DFT results

crystal; symmetry; system; method; remark; surface energy [J/m²]
(100)-oriented tetragonal Y2PdGe2 surface; P4/mbm, #127; t_film = 6.8 Å; r2SCAN; -; 1.30
(100)-oriented monoclinic Pt4Ag surface; C2/m, #12; t_film = 12.2 Å; PBEsol; -; 2.06
(100)-oriented tetragonal CoPtCu surface; I4mm, #107; t_film = 10.6 Å; r2SCAN; doubtful: it includes the strain energy of another functional's geometry; 2.05
(11-20)-oriented rhombohedral PbSnSe2 surface; R-3m, #166; t_film = 8.5 Å; optB88-vdW; doubtful: it includes the strain energy of another functional's geometry; 0.38